{"formula": "CdMn2O3", "sg": "Imm2", "xc": "PBE with ACBN0's U's", "mean ACBN0 U_p of the most electronegative anion [eV]": 5.2}